Compound  Space group  System  Theory  DOS within ~0.4 eV of EF [states/eV per atom]
La2RuNi3Si4  #115  palladium at the ruthenium position, substitution level 1/4  DFT (PBEsol)  0.535